Simulation summary

InAuAs2 (space group C2/m), -0.8% biaxial strain in the (001) plane by PET-OMat-S (machine-learned potential) => volume 23.1 Å³/atom
NiAg₃ (space group #194) by vdW-DF2 => volume 17.9 Å³/atom
La₂CoNiCu₂Si₄ (space group #99), -1.5% biaxial strain in the (110) plane by r2SCAN => volume 16.2 Å³/atom
ZnGeS₃ (space group #148) by r2SCAN => volume 19.7 Å³/atom